Simulation summary

Sc₂SbSe(112̄0) slab (P6̄m2), 5.9 Å thick film
functional: HSE06
E_vac − E_F: 3.8 eV

Sc₅In₂Al(100) slab (I4/mmm), 6.7 Å thick film
functional: r²SCAN
E_vac − E_F: 3.4 eV

ZrRuRhGa(110) slab (F4̄3m), 6.6 Å thick film
functional: rev-vdW-DF2
E_vac − E_F: 4.5 eV

VTc (Pm-3m), (110) surface, 10.6 Å film
functional: PBEsol
E_vac − E_F: 4.7 eV

Al₂BiSbO₈(100) slab (Cmmm), 9.6 Å thick film
functional: r²SCAN
E_vac − E_F: 7.1 eV

PtPd₅(112̄0) slab (P6̄m2), 6.8 Å thick film
functional: r2SCAN+SOC
E_vac − E_F: 4.8 eV

Ru₄CoAl₅(101) slab (P4/mmm), 11.6 Å thick film
functional: PBEsol
E_vac − E_F: 4.0 eV

Sr₂CuGe₂, thin film exposing the (010) face, thickness: approx. 9 Å, indexing: ordered cell
functional: r²SCAN
E_vac − E_F: 2.9 eV

ordered Mg₀.₅Zn₂.₅Hf₂(110) slab (P4/mmm), 6.9 Å thick film
functional: optPBE-vdW
E_vac − E_F: 4.2 eV

YTe₂, thin film exposing the (100) face, approx. thickness 11 Å, Se instead of the outermost Te
functional: PBEsol
E_vac − E_F: 5.6 eV

Ti2Pt3 (Cmcm), (010) surface, 9.5 Å film
functional: r²SCAN
E_vac − E_F: 4.6 eV

HfNbIn(110) slab (I4mm), 22.6 Å thick film
functional: r2SCAN+D3(BJ)
E_vac − E_F: 4.5 eV

CsSnBi(101̄0) slab (P6₃mc), 7.9 Å thick film
functional: vdW-DF3-opt1
E_vac − E_F: 3.3 eV

YAuSi (P-62m), (10-10) surface, 18.0 Å film
functional: r2SCAN+rVV10+SOC
E_vac − E_F: 3.1 eV

Ba₃Sr₂Pt(100) slab (Immm), 8.8 Å thick film
functional: r²SCAN
E_vac − E_F: 2.4 eV

BaAuSn(112̄0) slab (P6₃/mmc), 7.0 Å thick film
functional: PBEsol
E_vac − E_F: 3.5 eV

Hf₂Ir(001) slab (I4/mmm), 15.6 Å thick film
functional: MVS
E_vac − E_F: 4.3 eV

Sr2PtIn6 (P-3m1), (10-10) surface, 17.1 Å film
functional: r²SCAN
E_vac − E_F: 3.1 eV

Zn₂Al₃(101̄0) slab (P3̄m1), 9.7 Å thick film
functional: HSE06
E_vac − E_F: 4.0 eV

La5Ag4Al (P4/mmm), (101) surface, 11.0 Å film
functional: r2SCAN+SOC
E_vac − E_F: 3.1 eV

YGe(001) slab (I4₁/amd), 21.3 Å thick film
functional: LDA
E_vac − E_F: 3.0 eV

Ru₄Rh₅(100) slab (I4/mmm), 8.0 Å thick film
functional: r2SCAN+rVV10
E_vac − E_F: 4.5 eV

Co₂Pd₂Ni(110) slab (I4mm), 7.4 Å thick film
functional: PBEsol
E_vac − E_F: 5.0 eV

V5Al4 (I4/mmm), (110) surface, 18.4 Å film
functional: r2SCAN+D3(BJ)
E_vac − E_F: 4.6 eV

TiWN (I41md), (110) surface, 6.0 Å film
functional: r2SCAN+SOC
E_vac − E_F: 3.6 eV

LiO₃(010) slab (Imm2), 5.0 Å thick film
functional: HSE06
E_vac − E_F: 6.7 eV

BaAu₂BiSb(100) slab (P4/nmm), 7.4 Å thick film
functional: HSE06
E_vac − E_F: 4.1 eV

B19 WIr(001) slab (Pmma), 14.4 Å thick film
functional: LDA
E_vac − E_F: 5.4 eV

ScNiGe(010) slab (Pnma), 6.1 Å thick film
functional: r²SCAN
E_vac − E_F: 4.2 eV

TaCrAlC(101̄0) slab (P6₃mc), 7.7 Å thick film
functional: r²SCAN
E_vac − E_F: 4.3 eV

YAg2Al (Fm-3m), (110) surface, 11.9 Å film
functional: MS0
E_vac − E_F: 3.6 eV

FeIr2Pd (R3m), (11-20) surface, 8.1 Å film
functional: r²SCAN
E_vac − E_F: 4.7 eV